DFT results

| formula | case | functional | remark | d_max(Cu-C) within the adsorbate [Å] | length of the longest C-C bond within the adsorbed species [Å] | d_max(C-Si) within the adsorbate [Å] | d_max(Cu-O) within the adsorbate [Å] | O–C bond length in the adsorbate [Å] | d_max(C-F) within the adsorbate [Å] |
|---|---|---|---|---|---|---|---|---|---|
| Cu(hfac)(vtms) adsorbed on Al-terminated θ-CuAl2(001) precovered with 5.5 C2H5 per nm² | 1.83 nm² cell, hfac: hexafluoroacetylacetonate, vtms: vinyltrimethylsilane, SiC5H12 | rev-vdW-DF2 | the surface itself rearranges; it may split as it lands | 1.99 | 1.55 | 1.89 | 1.95 | 1.27 | 1.36 |